{"compound": "Rb3AuI2", "space_group": "I4/mmm", "system": "(100) surface, 10.2 Å film", "method": "PBEsol", "surface energy [J/m2]": 0.17}
{"compound": "LiAuS2", "space_group": "C2/m, #12", "system": "(010) slab, 12.4 Å slab", "method": "LDA", "remark": "doubtful: it includes the strain energy of another functional's geometry", "surface energy [J/m2]": 1.14}
{"compound": "IrCu3", "space_group": "R-3m", "system": "(11-20) surface, 7.8 Å film", "method": "r2SCAN", "surface energy [J/m2]": 2.13}
{"compound": "MgCdTe2", "space_group": "Pmc21, #26", "system": "(110) slab, 4.0 Å slab", "method": "r²SCAN+D4", "surface energy [J/m2]": 0.32}